{"formula": "4H-carborundum", "sg": "P6_3mc", "case": "Fe interstitial defect, polytype 4H, charge state 0, 2 unpaired e⁻", "xc": "DFT-PBEsol", "remark": "from a small supercell, whose images affect the defect strongly; rough, as its distortion may be an artifact of one k-point", "interatomic distance r(Fe–C) to the 4th closest C atom [Å]": 2.05, "bond-stretching force constant k between Fe and its 4th closest C atom [eV/Å²]": 9.6, "dNN(Fe–Si) [Å]": 2.21, "bond-stretching force constant k between Fe and its nearest Si neighbor [eV/Å²]": 8.4, "Fe–Si distance to the 2nd nearest Si atom [Å]": 2.23, "k_stretch(Fe–Si) for the 2nd closest Si atom to Fe [eV/Å²]": 7.4}